First-principles data

When Ta2Se9 (P-1) is calculated with r2SCAN+rVV10, the elastic tensor component C24 is 8.4 GPa, the elastic tensor component C25 is 5.4 GPa, the elastic tensor component C26 is 7.1 GPa, the elastic tensor component C34 is 11.0 GPa, the elastic tensor component C35 is 10.0 GPa and the elastic tensor component C36 is 6.3 GPa.
We ran r2SCAN+rVV10 on tetragonal HgCd₃Te₄ (P4̄m2) and found that its ⟨q_Bader⟩(Hg) is 0.18 e, its ⟨q_Bader⟩(Cd) is 0.60 e and its ⟨q_Bader⟩(Te) is -0.50 e.